Calculated properties

| Compound | Symmetry | Case | Method | Result |
|---|---|---|---|---|
| Ca3 In3 Ir1 Sn2 | P-62m, #189 | 193Ir Mössbauer parameters | r2SCAN | quadrupole splitting ΔE$_{Q}$ of Ir 0.37 mm/s; V$_{zz}$(Ir) 2.39 ×10²¹ V/m²; EFG asymmetry (Ir) 0.00 |
| Al1 Au1 La2 | P4/mmm, #123 | 197Au Mössbauer parameters | r2SCAN | quadrupole splitting ΔE$_{Q}$ of Au -0.07 mm/s; V$_{zz}$(Au) -0.71 ×10²¹ V/m²; EFG asymmetry (Au) 0.00 |
| Al1 Ca1 Ir1 Si2 | I-4m2, #119 | 193Ir Mössbauer parameters | r2SCAN | quadrupole splitting ΔE$_{Q}$ of Ir -0.90 mm/s; V$_{zz}$(Ir) -5.82 ×10²¹ V/m²; EFG asymmetry (Ir) 0.00 |
| PdPtAuTe4 | Imma | 197Au Mössbauer spectrum | r2SCAN+rVV10 | quadrupole splitting ΔE$_{Q}$ of Au 0.18 mm/s; V$_{zz}$(Au) 1.63 ×10²¹ V/m²; EFG asymmetry (Au) 0.65 |
| Au1 Ga3 Mg1 | P2$_{1}$/m, #11 | 197Au Mössbauer parameters | r2SCAN | quadrupole splitting ΔE$_{Q}$ of Au -1.36 mm/s; V$_{zz}$(Au) -12.7 ×10²¹ V/m²; EFG asymmetry (Au) 0.22 |
| Rh3Ir | I4/mmm | 193Ir Mössbauer spectrum | r2SCAN | quadrupole splitting ΔE$_{Q}$ of Ir -0.07 mm/s |
| IrAuIn3 | P2 | 197Au Mössbauer spectrum | r2SCAN | quadrupole splitting ΔE$_{Q}$ of Au -3.15 mm/s; V$_{zz}$(Au) -28.8 ×10²¹ V/m²; EFG asymmetry (Au) 0.44 |
| Ba3Au2P4 | C2/m | 197Au Mössbauer spectrum | r2SCAN+rVV10 | quadrupole splitting ΔE$_{Q}$ of Au 4.16 mm/s; V$_{zz}$(Au) 39.1 ×10²¹ V/m²; EFG asymmetry (Au) 0.15 |
| AuZn3 | Pmmn | 197Au Mössbauer spectrum | r2SCAN | quadrupole splitting ΔE$_{Q}$ of Au -0.32 mm/s; V$_{zz}$(Au) -2.76 ×10²¹ V/m²; EFG asymmetry (Au) 0.73 |
| Ir1 Nb1 Pt1 Ta1 | Pmmm, #47 | 193Ir Mössbauer parameters | r2SCAN | quadrupole splitting ΔE$_{Q}$ of Ir -1.11 mm/s; V$_{zz}$(Ir) -7.22 ×10²¹ V/m²; EFG asymmetry (Ir) 0.01 |
| Au4 Sc3 Sn4 | Immm, #71 | 197Au Mössbauer parameters | r2SCAN | quadrupole splitting ΔE$_{Q}$ of Au -0.82 mm/s; V$_{zz}$(Au) -7.72 ×10²¹ V/m²; EFG asymmetry (Au) 0.06 |
| Ir4 Nb1 Zn3 | P4/mmm, #123 | 193Ir Mössbauer parameters | r2SCAN | quadrupole splitting ΔE$_{Q}$ of Ir -0.59 mm/s; V$_{zz}$(Ir) -3.75 ×10²¹ V/m²; EFG asymmetry (Ir) 0.29 |
| SrAuZn | C2/m | 197Au Mössbauer spectrum | r2SCAN | quadrupole splitting ΔE$_{Q}$ of Au 1.25 mm/s; V$_{zz}$(Au) 11.4 ×10²¹ V/m²; EFG asymmetry (Au) 0.46 |
| Ag1 Au4 Ba1 | F-43m, #216 | 197Au Mössbauer parameters | r2SCAN | quadrupole splitting ΔE$_{Q}$ of Au -2.65 mm/s; V$_{zz}$(Au) -25.0 ×10²¹ V/m²; EFG asymmetry (Au) 0.00 |
| Au1 Ca2 Ga12 | P4/mmm, #123 | 197Au Mössbauer parameters | r2SCAN | quadrupole splitting ΔE$_{Q}$ of Au -0.05 mm/s |
| Ag1 Au1 Zn2 | P4/mmm, #123 | 197Au Mössbauer parameters | r2SCAN | quadrupole splitting ΔE$_{Q}$ of Au 0.75 mm/s; V$_{zz}$(Au) 7.10 ×10²¹ V/m²; EFG asymmetry (Au) 0.00 |
| Ge4 Ir2 Ni1 | C2/m, #12 | 193Ir Mössbauer parameters | r2SCAN | quadrupole splitting ΔE$_{Q}$ of Ir 2.26 mm/s; V$_{zz}$(Ir) 14.1 ×10²¹ V/m²; EFG asymmetry (Ir) 0.52 |
| TlIrCl6 | R-3m | 193Ir Mössbauer spectrum | r2SCAN+rVV10 | quadrupole splitting ΔE$_{Q}$ of Ir 2.42 mm/s; V$_{zz}$(Ir) 15.7 ×10²¹ V/m²; EFG asymmetry (Ir) 0.00 |
| Au1 C1 Ir1 Sr2 | P4/mmm, #123 | 193Ir Mössbauer parameters | r2SCAN | quadrupole splitting ΔE$_{Q}$ of Ir -14.34 mm/s; V$_{zz}$(Ir) -93.0 ×10²¹ V/m²; EFG asymmetry (Ir) 0.00 |
| Au2 Bi1 Pd1 | P4/mmm, #123 | 197Au Mössbauer parameters | r2SCAN | quadrupole splitting ΔE$_{Q}$ of Au -1.56 mm/s; V$_{zz}$(Au) -14.7 ×10²¹ V/m²; EFG asymmetry (Au) 0.00 |
| Au2 Cu5 Zn1 | I4/mmm, #139 | 197Au Mössbauer parameters | r2SCAN | quadrupole splitting ΔE$_{Q}$ of Au -0.15 mm/s; V$_{zz}$(Au) -1.39 ×10²¹ V/m²; EFG asymmetry (Au) 0.00 |
| Al1 Au2 Hf1 | P6$_{3}$/mmc, #194 | 197Au Mössbauer parameters | r2SCAN | quadrupole splitting ΔE$_{Q}$ of Au 0.12 mm/s; V$_{zz}$(Au) 1.16 ×10²¹ V/m²; EFG asymmetry (Au) 0.00 |
| Ir1 Li1 | P-6m2, #187 | 193Ir Mössbauer parameters | r2SCAN | quadrupole splitting ΔE$_{Q}$ of Ir 3.62 mm/s; V$_{zz}$(Ir) 23.5 ×10²¹ V/m²; EFG asymmetry (Ir) 0.00 |
| Ti2MoAu | P4/mmm | 197Au Mössbauer spectrum | r2SCAN | quadrupole splitting ΔE$_{Q}$ of Au -2.93 mm/s; V$_{zz}$(Au) -27.6 ×10²¹ V/m²; EFG asymmetry (Au) 0.00 |